Computed values

compound  symmetry  theory  magnetic moment [μB/atom]
CoCuAs  No. 129  DFT-r2SCAN  0.2